Simulation summary

We ran LDA on monoclinic HfO$_{2}$, space group P21/c, doped with barium (6.25% of cation sites) and containing 3.12% compensating oxygen vacancies (clamped to the polar phase's (001) plane at +2% biaxial strain, in its own lowest orientation, one quasi-random Hf30Ba2O62 cell) (remark: not checked against measurements) and found that its smallest of the three pseudocubic lattice parameters is 5.072 Å, its middle pseudocubic lattice parameter is 5.101 Å and its longest cell edge in the pseudocubic setting is 5.330 Å.

We ran PBEsol on B:HfO$_{2}$ in the non-polar Pbcn phase, with B on 12.5% of cation sites and compensating V_O on 3.12% of O sites (stress-free, one quasi-random Hf28B4O62 cell) (remark: not checked against measurements) and found that its smallest of the three pseudocubic lattice parameters is 4.859 Å, its middle pseudocubic lattice parameter is 5.148 Å and its longest cell edge in the pseudocubic setting is 5.722 Å.